First-principles data

At the HSE06 hybrid DFT level, a regular Si atom (as a self-trapping site) near the interface of La-doped HfO2/SiO2 on Si(001) (0.3 Å into the amorphous HfO2 from interface 3, the second interface of SiO2 with HfO2, at a site bonded to 5 O) (remark: one site in one model; shallow levels aren't counted; a lower state of another sort isn't counted) shows a thermodynamically stable charge state across the entire band gap of Si of 0.00 e.

According to HISS, H-decorated B_Si near the (001) Si–Si4O5N2 interface (depth in Si = 3.5 Å, relative to interface 1) (remark: one site in one model; shallow levels aren't counted) has a thermodynamically stable charge state across the entire band gap of Si of 0.00 e.

According to r2SCAN meta-GGA, O interstitial near the Si(001) interface with SiO2 (d = 0.4 Å into Si from interface 1, 2-fold Si coordination for q = +2, 2-fold for q = -2) (remark: one site in one model; shallow levels aren't counted; the defect moves or rebonds away from this site) has a thermodynamically stable charge state across the entire band gap of Si of 0.00 e.

According to HSE06 hybrid DFT, the Al2O3/Si(001) interface with B substituting the Si of a dangling bond backed by two Si and one O (0.6 Å deep in Si, interface 1, top Al2O3/Si(001) interface) (remark: one site in one model; shallow levels aren't counted) has a thermodynamically stable charge state across the entire band gap of Si of 0.00 e.